Simulation summary

Cl-covered Si(001)-2×1, reaction SiH4(g) + Cl* → H* + SiH3Cl(g) (exchange with a surface group; the two bonds swap partners) at a surface Si atom, 2.36 nm² cell by ωB97M-V//r2SCAN+rVV10 with a CCSD(T) cluster correction (remark: not checked against measurements) -> adsorption energy before reaction (negative if bound) -0.15 eV, reaction energy (from the separated reactants to the separated products) -0.03 eV, reaction energy (from the separated reactants to the adsorbed products, before desorption) -0.08 eV
a-SiO2 with 4.1 OH/nm², etch step (*O)2SiF2 + HF(g) → (*O)SiF3 + *OH (HF breaking the Si-O back bond; once the site has reacted with 1 HF), initial first coordination shell of one Si: F at 1.57, 1.57 Å and O at 1.61, 1.61 Å, in-plane cell area 1.45 nm² by ωB97M-V//r2SCAN+rVV10 with a CCSD(T) cluster correction (remark: not checked against measurements; one patch of a glass that a learned potential made; one site of one small amorphous model; the surface is metastable, as it has a lower form) -> adsorption energy before reaction (negative if bound) -0.65 eV, reaction energy (from the separated reactants to the product) -0.51 eV